DFT results

1. shorted thin-film capacitor of wurtzite-structured Al0.75Y0.25N(0001) with Ta-terminated TaN(111) as top and bottom electrodes, 8 cation planes thick, ordered alloy with zigzag chains of the rarer cation, rock-salt TaN strained to fit the film, abrupt single-domain model, at the interface that the polarization points away from: r²SCAN+rVV10 (remark: not checked against measurements; the electrode is strained by up to 7.8%; an electrode reconstructed) areal density of Y(film)–Ta(electrode) contacts 8.1 per nm², length of the shortest contact between yttrium in the film and tantalum in the electrode 3.19 Å, average contact length d_avg from yttrium in the film to tantalum in the electrode 3.23 Å